Simulation summary

- reaction AlH3(N(CH3)3)* → AlH3* + N(CH3)3* on Rh(111) precovered with 2.5 Me-amd per nm², 1.57 nm² cell, Me-amd: N,N'-dimethylacetamidinate: harmonic transition-state theory on RPBE//rev-vdW-DF2 (remark: it may split as it lands; no saddle, and the path may rise further; may be too fast, as any rise to the separated fragments isn't counted) decadic logarithm of the forward rate coefficient in s⁻¹ at 200 °C 13.0, decadic logarithm of the forward rate coefficient in s⁻¹ at 300 °C 13.1, decadic logarithm of the forward rate coefficient in s⁻¹ at 400 °C 13.1